DFT results

Task: estimate the r2SCAN+rVV10 result for the reaction N-H* + MoO2Cl2 → N-MoO2Cl* + HCl at a full inhibitor layer of acetic acid (bound by AcOH + NH2* → C2H3O2* + NH3; 4.3 per nm²), less one molecule per cell, on a-Si₃N₄ surface bearing 4.3 NH₂ groups and 4.3 NH groups per nm² (1.16 nm² periodic slab model) (remark: one patch of a glass that a learned potential made; the slab has a lower form).
Answer: Bader charge on the reacting N atom in the transition state -1.98 e, Bader charge on the reacting H atom in the transition state 0.41 e, Bader charge on the reacting Mo atom in the transition state 2.57 e and Bader charge on the reacting Cl atom in the transition state -0.51 e